Rh at a substitutional site in c-Si (overall spin moment 0 μB when the defect charge is +1, 1 μB when it is 0) was studied in HSE06 (remark: from an extrapolated curve; such barriers missed their lab check, and real ones can be far lower), where its classical thermal barrier for electron capture from the 1D configuration-coordinate model, starting charge state +1 equals 0.26 eV.
Within HSE06, Ge on N's site in wurtzite GaN [P63mc] (net spin 1 μB at charge 0 and 0 μB at charge -1) (remark: such barriers missed their lab check, and real ones can be far lower) is found to have a classical thermal barrier for electron capture from the 1D configuration-coordinate model, starting charge state 0 of 0.28 eV, a Marcus barrier for electron capture in charge state 0 of 0.32 eV and a Marcus activation energy for hole capture by the defect in charge state -1 of 0.81 eV.
Cu incorporated on the Hf sublattice in monoclinic HfO2 [No. 14] (net magnetization 1 μB (q = 0), 2 μB (q = -1), metastable geometry for q = 0) was studied in DD-r²SCAN (remark: the same atoms are lower as another defect; may be a broken-symmetry spin state; the spin is unsure; the host also self-traps holes; from an extrapolated curve; such barriers missed their lab check, and real ones can be far lower), where its classical hole capture barrier at charge -1 from the configuration coordinate diagram equals 0.00 eV and its Marcus activation energy for hole capture by the defect in charge state -1 equals 0.00 eV.
C incorporated on the O sublattice in monoclinic Ga2O3 (3-fold Ga-coordinated O site, mean distance 1.91 Å, total magnetic moment 0 μB for q = +2 and 1 μB for q = +1, metastable configuration for q = +1) was studied in r²SCAN (remark: one charge is never the lowest (negative U); the host also self-traps holes; such barriers missed their lab check, and real ones can be far lower), where its classical hole capture barrier at charge +1 from the configuration coordinate diagram equals 0.06 eV and its Marcus activation energy for hole capture by the defect in charge state +1 equals 0.07 eV.